amorphous In-Ga-Zn oxide (In:Ga:Zn = 1:1:2), O atom (bonded to 1 In and 2 Zn; to 2 In and 2 Zn without the defect; 2.14 Å from the defect) at an O vacancy (charge 0; the missing O was bonded to 1 In and 2 Zn; nearest metals Zn at 1.9 Å, Zn at 2.0 Å, Ga at 2.7 Å, In at 2.7 Å and Zn at 3.5 Å) by LAK on r2SCAN geometries (remark: such values missed their lab check; a learned potential made the glass) -> ¹⁷O quadrupolar coupling constant C_Q -2.64 MHz
cadmium(II) telluride (space group F-43m), under uniaxial compression along [111], all other stress components relaxed by DFT-r2SCAN -> elastic modulus E in the small-strain limit 52 GPa
gas-phase ligand exchange between TaBr₅ and SiH₂I₂ to form TaBr₄I and SiH₂BrI by r2SCAN-D4//ωB97X-D3(BJ) (remark: not checked against measurements) -> ΔH_rxn at 298 K 3.1 kJ/mol
indium monophosphide, Li_{In} defect, charge -2, Td symmetry, local vibrational mode: the highest of 3, 3-fold degenerate by DFT-r2SCAN -> harmonic vibrational frequency 413 cm^-1, vibrational wavenumber in the harmonic approximation using a cell with 64 sites and a single k point 422 cm^-1, harmonic frequency with ⁶Li replacing ⁷Li at the defect's Li site 440 cm^-1
clean germanium (001) surface with a 2×1 reconstruction, reaction Pb (adatom) + Ge (top layer) → Pb (top layer) + Ge (adatom) (an adatom's exchange into the top layer), surface supercell of 2.56 nm² by transition-state theory on HSE06-D3(BJ)//r2SCAN+rVV10 (remark: not checked against measurements) -> log10[k(300 °C)/s⁻¹] 2.4, log10[k(400 °C)/s⁻¹] 3.9, log10[k(500 °C)/s⁻¹] 5.0
a-InGaZnO₄, In atom (neighbours O at 2.07, 2.16, 2.18 and 2.31 Å; nearest metal Ga at 2.85 Å; 5.14 Å from the defect) with the most spin in its sphere at an O vacancy holding one H (charge 0; as H on metal; the missing O was bonded to 1 In, 1 Ga and 2 Zn; nearest metals Zn at 2.0 Å, Zn at 2.0 Å, Ga at 2.5 Å, In at 2.6 Å and Ga at 3.3 Å) by HSE06 on r2SCAN geometries (remark: a learned potential made the glass; this form is never the stable one in HSE06) -> s-projected atomic spin population (PAW sphere) 0.121 electrons, α minus β p-electron population in the atom's PAW sphere 0.075 electrons, d-orbital spin population in the atom's PAW sphere 0.011 electrons
amorphous In-Ga-Zn-O (In:Ga:Zn = 2:3:1), O atom (bonded to 3 In and 1 Zn; 3.48 Å from the defect) at interstitial H (charge -1; as H on metal; nearest metals In at 1.8 Å, Zn at 1.9 Å, Ga at 2.3 Å, In at 2.6 Å and In at 3.5 Å) by DFT-r2SCAN (remark: such values missed their lab check; a learned potential made the glass; usually not the lowest form at this charge; includes a lasting rearrangement of the glass) -> ¹⁷O quadrupolar coupling constant C_Q 1.14 MHz, η (EFG) 0.72
elemental ruthenium (space group P6₃/mmc), cleavage through a sheet of interstitial H in the (0001) plane, Γ_H = 5.26 nm⁻² (1 per 3 primitive 2D cells), cell charge q = 0, cleavage between atomic planes spaced by 2.13 Å, pre-cleavage state with H in the host by DFT-r2SCAN -> partial charge on hydrogen from Bader analysis -0.22 e, d_min(H-Ru) 1.928 Å, expansion perpendicular to the sheet 0.08 Å
bare Cu(110), C atom (in CH3; bonded to 3 H, and to 2 Cu of the surface) of the adsorbed product of the step AlMe3 → AlMe2* + Me*, coverage 0.93 per nm² by r2SCAN ΔSCF on r2SCAN+rVV10 geometries (remark: not checked against measurements; the product may have lower forms) -> ΔBE(C 1s) vs. C bonded to 3 H and Al in AlMe3(g) (adsorbate-free surface work function added) -1.52 eV, initial-state part of the C 1s shift (relative to C bonded to 3 H and Al in gaseous AlMe3, after adding the adsorbate-free surface's work function) 1.57 eV, final-state (screening) part of the C 1s shift (relative to C bonded to 3 H and Al in gaseous AlMe3, after adding the adsorbate-free surface's work function) -3.09 eV
molybdenum monophosphide (space group P-6m2), WC-type crystal, [1-100] shear loading on (0001), cell otherwise free to relax by RPBE (remark: not checked against measurements) -> engineering shear strain at peak shear stress 17.5 %
amorphous In-Ga-Zn oxide (In:Ga:Zn = 3:2:1), O atom (bonded to 2 In and 1 Zn at 1.96 to 2.12 Å), defect-free, quenched sample 3 by r2SCAN with semicore states (remark: such values missed their lab check; a learned potential made the glass) -> ¹⁷O quadrupolar coupling constant C_Q 5.19 MHz
reaction Pt(MeCp)(CH3)3* + H* → Pt(MeCp)(CH3)2* + CH4* on Pt(111) by harmonic transition-state theory on rev-vdW-DF2 (remark: this method missed its lab check on barriers; an adsorbate's ring lies on the surface, and has nearly left its metal) -> 300 °C reverse rate constant per site at unit coverages, log10(k/s⁻¹) -14.5
the reactant complex of the gas-phase protolysis Ru(acac)2(CO)2 + H2O2 → Ru(acac)(OOH)(CO)2 + Hacac, singlet; Hacac: acetylacetone (enol), acac: acetylacetonate by ωB97M-V//ωB97X-D3(BJ) (remark: not checked against measurements) -> enthalpy relative to the separated reactants at 298 K -44.5 kJ/mol
C-type yttrium(III) oxide, interstitial Ru (Ruᵢ) diffusion, path: the lowest for long-range travel, charge +2 by DFT-HSE06 (remark: a change of spin could lower the barrier; the supercell may bias an open shell's anisotropy; not checked against measurements) -> minimum eigenvalue of ΔPij = Pij(saddle) − ⟨Pij(ground state)⟩, averaged over orientations, P being the elastic dipole tensor (positive for expansion) -9.6 eV, ΔP2 (ΔP1 ≤ ΔP2 ≤ ΔP3), principal values of the saddle-point elastic dipole minus the orientation-averaged ground-state dipole, positive = expansive 3.3 eV, largest eigenvalue of ΔPij = Pij(saddle) − ⟨Pij(ground state)⟩ averaged over orientations (positive for lattice expansion) 14.6 eV
monoclinic ZrO2 (space group P21/c), La on Zr's site next to interstitial F, charge -2, atom: Zr with 7 O at 2.01 to 2.32 Å and 1 F at 2.25 Å, 2.3 Å from the defect by r2SCAN ΔSCF (remark: such values missed their lab check, which had only other elements) -> binding-energy shift of the Zr 3d photoemission peak from its position in the defect-free material -0.35 eV, initial-state Zr 3d binding-energy shift with respect to the pristine crystal -0.32 eV, core-hole screening component of the zirconium 3d XPS chemical shift vs. the defect-free crystal -0.03 eV
amorphous In-Ga-Zn-O (In:Ga:Zn = 1:1:4), Zn atom (bonded to 5 O; 3.68 Å from the defect) at interstitial H (charge -1; as H on metal; nearest metals Zn at 1.6 Å, Ga at 2.2 Å, Ga at 2.6 Å, Ga at 3.0 Å and Zn at 3.1 Å) by DFT-r2SCAN (remark: such values missed their lab check; a learned potential made the glass; usually not the lowest form at this charge; includes a lasting rearrangement of the glass) -> nuclear quadrupole coupling constant C_Q of ⁶⁷Zn 22.0 MHz, η (EFG) 0.57
α-aluminium oxide (space group R-3c), Moᵢ defect, overall spin moment 1 μB when the defect charge is +5, 2 μB when it is +4 by HISS (remark: the same atoms are lower as another defect; an unsure charge correction; such barriers missed their lab check, and real ones can be far lower) -> classical hole-capture energy barrier from the crossing of the configuration-coordinate curves, initial charge +4 0.02 eV, Marcus barrier for valence-band hole capture by the +4 charge state 0.02 eV
Zn₂SnO₄ (P₄₁₂₂) containing 7.7×10²⁰ cm⁻³ substitutional In on Zn sites (3.12% site fraction), periodic supercell, dopant charge state q = 0, site next to 6 O, undoped r2SCAN cell parameters, site point group 2, SOC not included by LAK on r2SCAN geometries (remark: not checked against measurements; another form is close in energy, and other methods may prefer it) -> number of conduction electrons per impurity atom 1
a-SiO₂ terminated by OH at an areal density of 4.1 nm⁻², band of the Si-O stretch of OH bonded to Si (mixed with the motion of the slab's own bonds; bend of OH bonded to Si; 5 modes per cell) at the reacting site before the step O-H* + HfCl4 → O-HfCl3* + HCl, simulation cell of 1.5 nm² by DFT-PBEsol (remark: such values missed their lab check in r2SCAN+rVV10; one small patch, and a learned potential made the glass) -> intensity-weighted mean harmonic frequency 954 cm^-1
baddeleyite-type hafnium dioxide, C_{O}-Sr_{Hf} pair, charge -1, spin 1/2, on the O site with 3 Hf at a mean 2.08 Å, about C1 symmetry, nucleus: Hf with 6 O at 2.02 to 2.29 Å and 1 C at 2.25 Å, 2.25 Å from the atom with the most spin by DD-PBE0 on HSE06 geometries -> site spin magnetisation (Voronoi-cell integration) 0.011 electrons
C-substituted GaSb (F-43m, Sb-site dopant fraction 6.25%, dopant concentration 1.1×10²¹ cm⁻³), non-SOC calculation, ordered array of charge-neutral dopants, undoped r2SCAN+rVV10 cell parameters by TASK on r2SCAN geometries (remark: not checked against measurements) -> rms hole–defect scattering matrix element of the dopant multiplied by supercell volume Ω, for q = 0.73 Å⁻¹ at 0.32 eV from the valence band maximum 120 eV Å³
the reaction H2* → 2 H* on Si-terminated tetragonal WSi2(112) precovered with 14.5 Si per nm², 1.24 nm² cell by harmonic transition-state theory on r2SCAN+rVV10//rev-vdW-DF2 (remark: the same calculation in rev-vdW-DF2 missed its lab check on clean surfaces' barriers; the surface itself rearranges; the layer rearranges into a lower form than its reference; an adsorbed state may be short-lived; the search may have missed a lower arrangement of the layer) -> lg(k_fwd/s⁻¹) at 200 °C 4.3, lg(k_fwd/s⁻¹) at 300 °C 5.1, lg(k_fwd/s⁻¹) at 400 °C 5.6
Ga₃AlP₄ (space group P-43m), Sb_{Al} defect, ordered alloy by DFT-HSE06 -> highest stable charge state 2 e, q_min (lowest stable charge state) 0.00 e
vacancy-compensated Sr-doped Pca2₁ Hf₀.₅Zr₀.₅O₂, Sr on 3.12% of cation sites and vacancies on 1.56% of O sites, (001) film, biaxial strain ε = -3%, one Zr₁₆Hf₁₅SrO₆₃ quasirandom cell, lowest-lying unconstrained +P to −P path found, 32 f.u. by r2SCAN+rVV10 -> saddle-point volume per cation site 32.53 Å3, computed bandgap (at the transition state) 4.25 eV